Calculated properties

Q: What does a mean-field microkinetic model on r²SCAN+rVV10//rev-vdW-DF2 (worse than guessing on published processes) give for thermal ALD of ZrAl3 on Al-terminated D023-ZrAl3(110) from ZrCpCl3, then Al(CH3)3, then H2 (doses: 10 Pa for 2 s then 100 Pa for 10 s then 100 Pa for 10 s, with 5 s purges) (remark: this model missed its lab check; the model has no sink for the precursor's carbon, so any that stays limits growth; no growth of ZrAl3, with solid ZrC favoured; that may be false, as this functional puts deposition too far uphill)?
A: The net Al gain per ALD cycle at a substrate temperature of 100 °C is 0.00 atoms/nm², the net Zr gain per ALD cycle at a substrate temperature of 100 °C is 0.00 atoms/nm², the net Al gain per ALD cycle at a substrate temperature of 200 °C is 0.00 atoms/nm² and the net Zr gain per ALD cycle at a substrate temperature of 200 °C is 0.00 atoms/nm².

Task: estimate the result of a mean-field microkinetic model on r²SCAN+rVV10//rev-vdW-DF2 (worse than guessing on published processes) for thermal ALD of RuAl on the Al/Ru-terminated (110) surface of RuAl (first half-cycle RuH2(PF3)4, second half-cycle AlH3(N(CH3)3)) (doses: 10 Pa for 2 s then 100 Pa for 10 s, with 5 s purges) (remark: this model missed its lab check; growth from the precursor alone may be false; the slab's lower magnetic state isn't used; the cycles deposit an excess of the co-reactant's metal, with solid AlP favoured; the co-reactant alone keeps depositing its own metal; the precursor alone deposits more if its residues can form a compound; not yet steady).
Answer: net Al gain per ALD cycle at a substrate temperature of 300 °C 93000 atoms/nm², net Ru gain per ALD cycle at a substrate temperature of 300 °C 0.015 atoms/nm², net Al gain per ALD cycle at a substrate temperature of 400 °C 6.1e+06 atoms/nm² and net Ru gain per ALD cycle at a substrate temperature of 400 °C 0.034 atoms/nm²

Task: estimate the result of a mean-field microkinetic model on rev-vdW-DF2 (worse than guessing on published processes) for thermal ALD of CuAl2 on Al/Cu-terminated θ-CuAl2(101) from Cu(P(CH3)3)(acac), then AlI3, then H2 (doses: 10 Pa for 2 s then 100 Pa for 10 s then 100 Pa for 10 s, with 5 s purges, acac: acetylacetonate) (remark: this model missed its lab check; growth from the precursor alone may be false; the precursor already loosens a ligand as it lands; the model has no sink for the precursor's carbon, so any that stays limits growth; saturation is unsure, as dense layers rebuild the surface; no growth of CuAl2; that may be false, as this functional puts deposition too far uphill).
Answer: net Al gain per ALD cycle at a substrate temperature of 400 °C -0.0058 atoms/nm² and net Cu gain per ALD cycle at a substrate temperature of 400 °C 0.00 atoms/nm²

Q: What does a mean-field microkinetic model on optB88-vdW//rev-vdW-DF2 (worse than guessing on published processes) give for thermal ALD of NiAl on Al-terminated NiAl(100) from Ni(dmap)2, then AlH3(N(CH3)3) (doses: 10 Pa for 2 s then 100 Pa for 10 s, with 5 s purges, dmap: 1-dimethylamino-2-propoxide) (remark: this model missed its lab check; growth from the precursor alone may be false; the precursor already loosens a ligand as it lands; the model has no sink for the precursor's carbon, so any that stays limits growth; saturation is unsure, as dense layers rebuild the surface; unlimited, CVD-like growth from an endless supply of gas, off the film's composition, with solid C favoured; the amount may depend on the film's assumed reach; the co-reactant alone keeps depositing its own metal; not yet steady)?
A: The net Al gain per ALD cycle at a substrate temperature of 200 °C is 280000 atoms/nm² and the net Ni gain per ALD cycle at a substrate temperature of 200 °C is 1600 atoms/nm².

Task: estimate the result of a mean-field microkinetic model on r²SCAN+rVV10//rev-vdW-DF2 (worse than guessing on published processes) for thermal ALD of CuAl on Al/Cu-terminated η2-CuAl(001) (axes b < c < a) from Cu(hfac)(vtms), then Al(CH3CH(CH2)CH3)3 (doses: 10 Pa for 2 s then 100 Pa for 10 s, with 5 s purges, hfac: hexafluoroacetylacetonate, vtms: vinyltrimethylsilane, SiC5H12) (remark: this model missed its lab check; the precursor already loosens a ligand as it lands; the model has no sink for the precursor's carbon, so any that stays limits growth; saturation is unsure, as dense layers rebuild the surface; the cycles deposit an excess of the co-reactant's metal, off the film's composition, with solid Al2O3 favoured; the co-reactant alone keeps depositing its own metal).
Answer: net Al gain per ALD cycle at a substrate temperature of 400 °C 4.2e+06 atoms/nm² and net Cu gain per ALD cycle at a substrate temperature of 400 °C 0.87 atoms/nm²

Task: estimate the result of a mean-field microkinetic model on rev-vdW-DF2 (worse than guessing on published processes) for thermal atomic layer deposition of IrAl on the Al/Ir-terminated IrAl(110) surface with Ir(acac)(CO)2 followed by AlI3 and then H2 (doses: 10 Pa for 2 s then 100 Pa for 10 s then 100 Pa for 10 s, with 5 s purges, acac: acetylacetonate) (remark: this model missed its lab check; growth from the precursor alone may be false; the model has no sink for the precursor's carbon, so any that stays limits growth; no growth of IrAl, with solid Al2O3 favoured; that may be false, as this functional puts deposition too far uphill; not yet steady).
Answer: net Al gain per ALD cycle at a substrate temperature of 100 °C 0.016 atoms/nm² and net Ir gain per ALD cycle at a substrate temperature of 100 °C 0.016 atoms/nm²

Q: What does a mean-field microkinetic model on RPBE//rev-vdW-DF2 (worse than guessing on published processes) give for thermal ALD of Ni2Al3 on Al-terminated Ni2Al3(10-11) from Ni(CH2CHCH2)2, then AlH(CH3)2 (doses: 10 Pa for 2 s then 100 Pa for 10 s, with 5 s purges) (remark: this model missed its lab check; growth from the precursor alone may be false; the precursor already loosens a ligand as it lands; the model has no sink for the precursor's carbon, so any that stays limits growth; the cycles deposit an excess of the co-reactant's metal, off the film's composition, with solid C favoured; the co-reactant alone keeps depositing its own metal; not yet steady)?
A: The net Al gain per ALD cycle at a substrate temperature of 200 °C is 220 atoms/nm² and the net Ni gain per ALD cycle at a substrate temperature of 200 °C is 0.20 atoms/nm².

Task: estimate the result of a mean-field microkinetic model on r²SCAN+rVV10//rev-vdW-DF2 (worse than guessing on published processes) for the TiAl thermal ALD recipe (first pulse: TiF4, second pulse: Al(CH3)3, substrate: Al-terminated γ-TiAl(110)) (doses: 10 Pa for 2 s then 100 Pa for 10 s, with 5 s purges) (remark: this model missed its lab check; saturation is unsure, as dense layers rebuild the surface; the slab's lower magnetic state isn't used; no growth of TiAl, with solid C favoured; that may be false, as this functional puts deposition too far uphill; the co-reactant alone keeps depositing its own metal; not yet steady; the outcome rests on a by-product's vapour pressure, which is very unsure).
Answer: net Al gain per ALD cycle at a substrate temperature of 400 °C 0.49 atoms/nm²